DFT results

FeNiZnSn [P4mm], (110)-oriented surface, t<sub>film</sub> = 4.3 Å; DFT-PBE; surface energy: 0.69 J/m2
NiFe [C2], (100) surface, 8.1 Å film; DFT-PBEsol; surface energy: 2.39 J/m2
CaCdF<sub>4</sub> [Pmmn], (100)-oriented surface, t<sub>film</sub> = 7.8 Å; PET-MAD-S 1.6 (machine-learned potential); surface energy: 0.72 J/m2
ZB GaAs, (110)-oriented surface, t<sub>film</sub> = 16.3 Å; revPBE+D3 (remark: doubtful: it includes the strain energy of another functional's geometry); surface energy: 0.85 J/m2; vs lab value: surface energy 0.73 J/m² (single crystal, (110) face, indentation bend fracture)
B20 NiSi [P213], (001) surface, 4.5 Å film; DFT-PBEsol; surface energy: 1.19 J/m2
B20 MnSi [P2<sub>1</sub>3], (001)-oriented surface, t<sub>film</sub> = 4.5 Å; PET-OMat-S (machine-learned potential); surface energy: 2.02 J/m2
scheelite-type CaMoO<sub>4</sub>, (001)-oriented surface, t<sub>film</sub> = 11.6 Å; PET-OMat-S (machine-learned potential); surface energy: 0.38 J/m2
ZrNbC<sub>2</sub> [R-3m], (11-20)-oriented surface, t<sub>film</sub> = 9.7 Å; PET-MAD-S 1.6 (machine-learned potential); surface energy: 3.37 J/m2
white tin (Sn), (100)-oriented surface, t<sub>film</sub> = 11.9 Å; PET-OMAD-S (machine-learned potential); surface energy: 0.45 J/m2; vs lab value: Sn (I41/amd): mean surface energy 0.685 J/m² (at the melting point)
RuPdGe<sub>2</sub> [Pmn2<sub>1</sub>], (010)-oriented surface, t<sub>film</sub> = 11.6 Å; MACE-MPA-0 (machine-learned potential); surface energy: 1.56 J/m2
face-centered cubic Ru, (001)-oriented surface, t<sub>film</sub> = 3.8 Å; DFT-PBEsol; surface energy: 3.36 J/m2
VCoNiSi<sub>6</sub> [I4mm], (100)-oriented surface, t<sub>film</sub> = 7.2 Å; DFT (LDA) (remark: doubtful: it includes the strain energy of another functional's geometry); surface energy: 1.82 J/m2
Na<sub>4</sub>IrO<sub>4</sub> [I4/m], (001)-oriented surface, t<sub>film</sub> = 4.7 Å; DFT-PBEsol; surface energy: 0.50 J/m2
HfTiSi<sub>4</sub> [Amm2], (010)-oriented surface, t<sub>film</sub> = 5.4 Å; DFT-PBEsol; surface energy: 2.27 J/m2
CoPd [R-3m], (11-20)-oriented surface, t<sub>film</sub> = 4.0 Å; DFT-PBE; surface energy: 1.76 J/m2
rock-salt MgS [Fm-3m], (001) surface, 7.8 Å film; r2SCAN+rVV10 (remark: doubtful: it includes the strain energy of another functional's geometry); surface energy: 0.66 J/m2
PdSn<sub>4</sub> [Ccce], (110)-oriented surface, t<sub>film</sub> = 8.6 Å; DFT-PBE; surface energy: 0.50 J/m2
TiS [P6<sub>3</sub>/mmc], (10-10)-oriented surface, t<sub>film</sub> = 8.3 Å; MACE-MPA-0 (machine-learned potential); surface energy: 0.95 J/m2
BiSb3S2Te4 [Cm], (010) surface, 6.3 Å film; PET-OMAD-S (machine-learned potential) (remark: doubtful: the cells may differ in a second way, such as a distortion that only some of them made, so their differences needn't come from the stated change); surface energy: 0.41 J/m2
Nb<sub>2</sub>CN [P3m1], (11-20)-oriented surface, t<sub>film</sub> = 6.5 Å; PET-OMat-S (machine-learned potential); surface energy: 1.43 J/m2
PbAs<sub>2</sub>O<sub>6</sub> [P-31m], (11-20)-oriented surface, t<sub>film</sub> = 5.0 Å; SevenNet-l3i5 (machine-learned potential); surface energy: 0.42 J/m2
Pb<sub>2</sub>SSe [R-3m], (11-20)-oriented surface, t<sub>film</sub> = 8.6 Å; DFT (LDA) (remark: doubtful: it includes the strain energy of another functional's geometry); surface energy: 0.44 J/m2
InGaBiI [P6<sub>3</sub>mc], (10-10)-oriented surface, t<sub>film</sub> = 13.2 Å; DFT-PBE; surface energy: 0.13 J/m2
Cu<sub>4</sub>OSe [P-43m], (110)-oriented surface, t<sub>film</sub> = 9.9 Å; DFT-PBE (remark: doubtful: it includes the strain energy of another functional's geometry); surface energy: 0.24 J/m2
HfSi<sub>4</sub>C<sub>5</sub> [I-4], (100)-oriented surface, t<sub>film</sub> = 3.5 Å; SevenNet-0 (machine-learned potential); surface energy: 2.19 J/m2
W<sub>3</sub>GeSi<sub>5</sub> [Cm], (010)-oriented surface, t<sub>film</sub> = 9.1 Å; DFT-PBEsol; surface energy: 2.41 J/m2
RbTlSnF<sub>6</sub> [P3m1], (11-20)-oriented surface, t<sub>film</sub> = 12.4 Å; PET-OMAD-S (machine-learned potential); surface energy: 0.22 J/m2
PdAs<sub>2</sub> [C2/c], (001)-oriented surface, t<sub>film</sub> = 5.3 Å; DFT-PBE (remark: doubtful: it includes the strain energy of another functional's geometry); surface energy: 0.91 J/m2
WGeSi [I4mm], (100) surface, 9.8 Å film; SevenNet-l3i5 (machine-learned potential); surface energy: 2.18 J/m2
MgAl<sub>7</sub> [R-3m], (11-20)-oriented surface, t<sub>film</sub> = 5.8 Å; PET-MAD-S 1.6 (machine-learned potential); surface energy: 0.91 J/m2
TaPbSe<sub>2</sub> [P-6m2], (11-20)-oriented surface, t<sub>film</sub> = 6.8 Å; DFT-PBEsol; surface energy: 0.96 J/m2
Ni<sub>3</sub>Sb<sub>4</sub> [C2/m], (001)-oriented surface, t<sub>film</sub> = 15.7 Å; PET-OMat-S (machine-learned potential); surface energy: 0.43 J/m2